{"compound": "C (carbon)", "space_group": "Fd-3m, No. 227", "system": "Si substituting for C at the Lomer dislocation, Burgers vector 1/2⟨110⟩, line along ⟨110⟩, glide plane (001), core structure: 5/7 ring, one defect per 10.1 Å of line", "method": "HSE06 on r2SCAN geometries", "remark": "the same calculation in r2SCAN missed its lab check in Si; the crystal between the cell's cores is strongly sheared", "E_b to the dislocation (q = 0, E_b > 0 attractive) [eV]": 4.52}
{"compound": "β-Si3N4(0001) with 6.0 NH2 and 6.0 NH per nm²", "system": "F atom (in C5H4F3O2, which has no bond to the surface; bonded to C; one of 3 alike) of reacted trifluoroacetylacetone (enol) (split into C5H4F3O2 (with no bond to the surface) and H (on N)), coverage 0.67 per nm²", "method": "HSE06 ΔSCF on r2SCAN+rVV10 geometries", "remark": "its lab check passed, but had no case like this; other products may be lower", "binding energy E_b of the fluorine 1s level with respect to the vacuum level of the surface without adsorbates (calibrated to one measured line) [eV]": 691.84}
{"compound": "beta-gallium oxide", "space_group": "C2/m, No. 12", "system": "Li–Ca defect pair (Li_i–Ca_Ga), charge +1, spin 1/2, on the Ga site with 6 O at a mean 2.00 Å, about C1 symmetry, nucleus: Ga with 6 O at 1.94 to 2.07 Å, 2.07 Å from the atom with the most spin", "method": "DFT-HSE06", "remark": "the isotropic part lacks core polarization", "A_iso(⁶⁹Ga) [MHz]": -43.6, "anisotropic part (A∥ − a_iso)/2 of the ⁶⁹Ga hyperfine interaction [MHz]": -0.49}
{"compound": "wurtzite AlN", "space_group": "P63mc", "system": "O on N's site next to a vacancy of Al, charge 0, Cs symmetry, atom: the defect's O, with 3 Al as neighbours", "method": "PBEsol at r2SCAN's lattice", "remark": "the ground state's spin is unsure", "highest single-atom vibrational wavenumber with all other atoms frozen [cm⁻¹]": 605}
{"compound": "reaction HfCpCl3* → HfCl3* + (Cp)* on Si-terminated HfSi(210) (axes b < c < a)", "method": "RPBE//rev-vdW-DF2", "remark": "DFT didn't follow the whole path", "intrinsic activation energy of the surface step, from the adsorbed reactant [eV]": 0.82, "transition-state energy relative to the gas-phase reactant [eV]": 0.35}
{"compound": "hexagonal germanium dioxide", "system": "Hf substitutional on Ge, charge +1, spin 1/2, about C1 symmetry, nucleus: Ge with 4 O at 1.72 to 1.74 Å, 4.33 Å from the atom with the most spin", "method": "DFT-HSE06", "remark": "the isotropic part lacks core polarization", "isotropic component of the germanium-73 hyperfine tensor [MHz]": 1.52, "b(⁷³Ge) (hyperfine tensor with A∥ = a + 2b) [MHz]": -0.04}
{"compound": "amorphous In-Ga-Zn oxide (In:Ga:Zn = 1:1:2)", "system": "Zn atom (bonded to 4 O; 3.07 Å from the defect) at interstitial H (charge +1; as a hydroxyl; nearest metals Zn at 2.3 Å, Zn at 2.4 Å, Ga at 2.8 Å, Zn at 3.1 Å and Ga at 3.2 Å)", "method": "LAK on r2SCAN geometries", "remark": "such values missed their lab check; a learned potential made the glass", "zinc-67 quadrupolar coupling C_Q [MHz]": 51.3}
{"compound": "interstitial H near the interface of SiO2 on relaxed Si0.25Ge0.75(001)", "system": "1.5 Å into the amorphous SiO2 from interface 2, bonded to 1 O at charge +1, bonded to 1 Si at charge -1", "method": "DFT-HSE06", "remark": "one site in one model; the H stays a proton, with its electrons on the stack's own atoms", "M_tot (spin) for charge state 0 [μ_B]": 1, "shortest bond length of the H atom, to O, charge state 0 [Å]": 0.968, "net atomic charge on the H atom from IAO population analysis, charge state 0 [e]": 0.40, "peak single-atom spin from Hirshfeld population analysis, on Si, in the 0 charge state [μ_B]": 0.50}